Q: What does r2SCAN+D3(BJ) give for Sb replacing Te (Sb$_\text{Te}$) (site 1 of 8) in monoclinic Mo3 Te8 W1 (space group Pm, #6) (1/16 substitution)?
A: The substitution energy is 0.9 eV.

Q: What does PBEsol give for Nb substituting for W in tetragonal WSi2 (space group I4/mmm) (1 in 9)?
A: The substitution energy is -0.5 eV.

Q: What does PBEsol give for Al substituting for Si in 3C-SiC (space group F-43m) (1 in 16)?
A: The substitution energy is 1.8 eV.

Task: estimate the PBE result for Pb substituting for Hf in HfZrCN (space group P4/mmm) (1 in 8).
Answer: substitution energy 7.0 eV

Q: What does PET-MAD-S 1.6 (machine-learned potential) give for In replacing Ga (In$_\text{Ga}$) (next to 4 As) in monoclinic Al2 As2 Ga3 P3 (space group Cm, #8) (1/9 substitution)?
A: The substitution energy is 0.4 eV.

Task: estimate the PBEsol result for Ta replacing Nb (Ta$_\text{Nb}$) (next to 2 C and 4 N) in orthorhombic C1 N2 Nb2 W1 (space group Amm2, #38) (1/10 substitution).
Answer: substitution energy 0.0 eV

Q: What does r2SCAN give for Ag replacing Si (Ag$_\text{Si}$) (6-fold site) in orthorhombic O8 Si3 Sn1 (space group Immm, #71) (1/12 substitution)?
A: The substitution energy is 10.2 eV.

Q: What does PBE+D3(BJ) give for Ta replacing Zr (Ta$_\text{Zr}$) in hexagonal Cl3 Zr1 (space group P6$_{3}$/mcm, #193) (1/6 substitution)?
A: The substitution energy is 3.0 eV.

Task: estimate the PBE+D3(BJ) result for C replacing N (C$_\text{N}$) (site 1 of 8) in monoclinic Ge2 N4 Si1 (space group Pm, #6) (1/16 substitution) (remark: doubtful: it includes the strain energy of another functional's geometry).
Answer: substitution energy 2.8 eV

Q: What does r2SCAN give for B substituting for C in Nb5C2N3 (space group P-6m2) (1 in 8)?
A: The substitution energy is 1.5 eV.

Task: estimate the r2SCAN result for Al replacing Sn (Al$_\text{Sn}$) (site 2 of 2) in trigonal C3 Pb1 Sn2 (space group P3m1, #156) (1/8 substitution) (remark: doubtful: it includes the strain energy of another functional's geometry).
Answer: substitution energy -0.8 eV

Task: estimate the PBE result for O replacing N (O$_\text{N}$) in hexagonal N1 Ti1 (space group P6$_{3}$/mmc, #194) (1/18 substitution).
Answer: substitution energy -1.9 eV

Task: estimate the LDA result for W replacing Na (W$_\text{Na}$) in tetragonal Na1 Sn5 (space group P$\bar{4}$2$_{1}$m, #113) (1/4 substitution) (remark: doubtful: it includes the strain energy of another functional's geometry).
Answer: substitution energy 4.8 eV

Q: What does PBE give for Ga substituting for Al (site 5 of 5) in WMoAl10 (space group P312) (1 in 30)?
A: The substitution energy is 0.2 eV.

Task: estimate the SevenNet-l3i5 (machine-learned potential) result for Cl substituting for O (4-fold site) in Na2Zn2O3 (space group P43212) (1 in 12).
Answer: substitution energy 1.2 eV

Q: What does PBE give for Fe substituting for Ru (next to 8 Al and 2 Co) in Ru2CoCuAl8 (space group P4/mmm) (1 in 8)?
A: The substitution energy is 0.5 eV.

Task: estimate the PBE+D3 result for In substituting for Ge in Ge3Si3N8 (space group R3) (1 in 6) (remark: doubtful: it includes the strain energy of another functional's geometry).
Answer: substitution energy 2.4 eV

Task: estimate the r2SCAN result for Ge replacing Si (Ge$_\text{Si}$) in tetragonal Ru2 Si2 Y1 (space group I4/mmm, #139) (1/10 substitution).
Answer: substitution energy 0.6 eV

Task: estimate the PBEsol result for Co replacing Fe (Co$_\text{Fe}$) (4-fold site) in tetragonal Fe3 O4 (space group I4$_{1}$/amd, #141) (1/12 substitution).
Answer: substitution energy 1.1 eV

Task: estimate the r2SCAN result for C replacing N (C$_\text{N}$) in hexagonal Hf1 N2 W1 (space group P$\bar{6}$m2, #187) (1/18 substitution).
Answer: substitution energy 0.7 eV

Q: What does PBE+D3(BJ) give for vanadium replacing Sn in trigonal Hf1 Se4 Sn1 (space group P$\bar{3}$m1, #164) (1/4 substitution) (remark: doubtful)?
A: The substitution energy is -0.2 eV.

Q: What does PBEsol give for O replacing N (O$_\text{N}$) (next to 2 Al and 4 Sc) in tetragonal Al1 N5 Sc4 (space group I4/m, #87) (1/15 substitution)?
A: The substitution energy is -3.1 eV.

Q: What does PET-OMat-S+D3(BJ) (machine-learned potential) give for Ag replacing Zn (Ag$_\text{Zn}$) (site 4 of 4) in monoclinic Mg3 O8 Zn5 (space group Cm, #8) (1/10 substitution)?
A: The substitution energy is 3.8 eV.

Task: estimate the SevenNet-l3i5 (machine-learned potential) result for Ni substituting for Si (14-fold site) in TiTaSi4 (space group F222) (1 in 24).
Answer: substitution energy 0.3 eV

Q: What does PET-OMat-S (machine-learned potential) give for Nb replacing Ta (Nb$_\text{Ta}$) in orthorhombic TaNi$_{3}$ (1/8 substitution)?
A: The substitution energy is 0.3 eV.

Task: estimate the PBE result for Br replacing Se (Br$_\text{Se}$) in trigonal Pt1 Se1 Te1 (space group P3m1, #156) (1/9 substitution) (remark: doubtful: it relaxed to a cell whose proportions differ from the given one's by over 8%).
Answer: substitution energy 0.3 eV

Q: What does MACE-MPA-0 (machine-learned potential) give for H replacing O (H$_\text{O}$) in tetragonal Ba1 Nb2 O6 Sr1 (space group I4/mmm, #139) (1/18 substitution)?
A: The substitution energy is 4.5 eV.

Task: estimate the LDA result for substitutional Ge (Ge$_\text{In}$) in tetragonal In (space group I4/mmm, #139) (1/27 substitution).
Answer: substitution energy 0.4 eV

Q: What does PBEsol give for Au substituting for Pt in MnFePtNi5 (space group Immm) (1 in 4)?
A: The substitution energy is 0.9 eV.

Task: estimate the r2SCAN+D3(BJ)-ATM result for H replacing O (H$_\text{O}$) (next to 2 Ta) in monoclinic Nb1 O5 Ta1 (space group Pm, #6) (1/20 substitution) (remark: doubtful: it includes the strain energy of another functional's geometry).
Answer: substitution energy 4.2 eV

Q: What does LDA give for Cd replacing Hg (Cd$_\text{Hg}$) in tetragonal Br4 Cu2 Hg1 (space group I$\bar{4}$2m, #121) (1/5 substitution)?
A: The substitution energy is -1.0 eV.

Q: What does PBEsol give for Zn substituting for Pt in PtNi3Al4 (space group C2/m) (1 in 4)?
A: The substitution energy is 1.7 eV.